rhombohedral LuInO2 (R3m)
functional: r2SCAN+rVV10
net spin moment: 0.0 μB per atom